DFT results

HSE06+BSE predicts that scheelite-type yttrium orthovanadate (+2.4% biaxial strain in the (100) plane) has an electron–hole binding energy of the lowest direct excitonic state of 1.053 eV, a lowest optically allowed excitonic transition energy of 3.787 eV and a real part of the complex refractive index at 589 nm with excitonic effects of 2.247. Experiment gives unstrained YVO4 (tetragonal, I41/amd) a refractive index of 2.1 (single crystal, average index).